Simulation summary

| crystal | space group | method | effective mass of electrons [m_0] |
|---|---|---|---|
| Pb2HgS2I2 | C2/m | r²SCAN | 0.39 |
| AcCdAsO | P4/nmm | r²SCAN | 0.17 |